Calculations on the reaction AsH3(g) + H* → AsH2* + H2(g) (exchange with a surface group; the two bonds swap partners) at a surface Si atom on Si(001)-(2×1)-H surface (surface cell area 2.36 nm²) with transition-state theory on rev-vdW-DF2//r²SCAN+rVV10 (remark: not checked against measurements) yield a base-10 logarithm of the per-site rate (s⁻¹, per free site) of barrier crossing from the gas at 1 Torr and 400 °C of -9.9, a base-10 logarithm of the per-site rate (s⁻¹, per free site) of barrier crossing from the gas at 1 Torr and 600 °C of -6.9, a base-10 logarithm of the per-site rate (s⁻¹, per free site) of barrier crossing from the gas at 1 Torr and 800 °C of -5.0 and a base-10 logarithm of the per-site rate (s⁻¹, per free site) of barrier crossing from the gas at 1 Torr and 1000 °C of -3.6. With transition-state theory on ωB97M-V//r²SCAN+rVV10, we obtain for the reaction O-Mg(C5H5)* + H2O → O-Mg(OH)* + CpH (co-reactant's ligand exchange; following O-H* + MgCp2 → O-Mg(C5H5)* + CpH; the grafted Mg is bonded to one O and one OH of the surface) on α-cristobalite SiO₂(101) surface with a single-silanol density of 4.9 nm⁻² (surface cell area 1.63 nm²) (remark: r2SCAN+rVV10 missed its lab check on barriers; the products lie above the transition state) a base-10 logarithm of the per-site rate (s⁻¹, per free site) of barrier crossing from the gas at 1 Torr and 200 °C of 3.7, a base-10 logarithm of the per-site rate (s⁻¹, per free site) of barrier crossing from the gas at 1 Torr and 300 °C of 3.4, a base-10 logarithm of the per-site rate (s⁻¹, per free site) of barrier crossing from the gas at 1 Torr and 400 °C of 3.2, a log10 of the rate constant in s⁻¹ from the adsorbed state at 100 °C of 2.9, a log10 of the rate constant in s⁻¹ from the adsorbed state at 200 °C of 5.0 and a log10 of the rate constant in s⁻¹ from the adsorbed state at 300 °C of 6.4.